Q: What does r2SCAN+rVV10 give for rutile TiO2 with 2 Al for Ti and 1 O vacancy in 16 formula units (lowest arrangement found, (110) film at +2% biaxial strain, space group Cm) (remark: not checked against measurements; the rutile cell can't hold a distortion that may lower it; for one orientation of the dopants)?
A: The average Al–ligand bond length is 1.920 Å, the shortest Al–X bond (X = any bonded atom) is 1.878 Å, the CN_eff(Al) is 5.9, the maximum deviation of aluminum from its ideal crystallographic position is 0.08 Å, the average Ti–ligand bond length is 1.945 Å and the shortest Ti–X bond (X = any bonded atom) is 1.764 Å.

Task: estimate the LC-ωPBE-D3(BJ)/SMD//B3LYP-D4 with no outer waters result for the aqueous equilibrium [Bi(H2O)8]³⁺ + F⁻ ⇌ [BiF(H2O)7]²⁺ + H2O (remark: the same calculation in ωB97M-V/SMD missed its lab check; the method's mean absolute error on like measurements is 8.8 log units).
Answer: log10 of the stability constant at 25 °C 20.4

Task: estimate the transition-state theory on RPBE//r2SCAN+rVV10 result for the ligand transfer F* + AlCl(CH3)2 → Cl* + AlF(CH3)2, which hands Cl to a top Si atom (originally bonded to 3 O and 1 F) on F-covered amorphous SiO2 (4.1 F atoms/nm²) (1.45 nm² cell) (remark: r2SCAN+rVV10 missed its lab check on barriers; a higher saddle may lie on the way; one patch of a glass that a learned potential made; the products lie above the transition state).
Answer: log10 of the rate of passing over the activation barrier in s⁻¹ per available site, gas reactant at 1 Torr, 150 °C -10.3, log10 of the rate of passing over the activation barrier in s⁻¹ per available site, gas reactant at 1 Torr, 250 °C -8.4 and log10 of the rate of passing over the activation barrier in s⁻¹ per available site, gas reactant at 1 Torr, 350 °C -7.0

Q: What does LDA give for wurtzite GaN with Y on 33.3% of the cation sites ((0001) film at +2% biaxial strain, one quasi-random Ga32Y16N48 cell) (remark: the same calculation in r2SCAN+rVV10 missed its lab check)?
A: The optical dielectric constant normal to the c-axis is 6.58 and the ε∞,∥ is 6.58.